At the DFT-r2SCAN level, the point defect Cr_Al in luzonite AlGa3As4 (#215) (atomically ordered alloy) shows a nearest-neighbour distance d_NN of Cr (neighbour: As), charge +1 of 2.42 Å, a displacement of Cr from the lattice site in charge state +1 of 0.01 Å, a nearest-neighbour distance d_NN of Cr (neighbour: As), charge 0 of 2.44 Å, a displacement of Cr from the lattice site in charge state 0 of 0.11 Å, a nearest-neighbour distance d_NN of Cr (neighbour: As), charge -1 of 2.47 Å and a displacement of Cr from the lattice site in charge state -1 of 0.00 Å.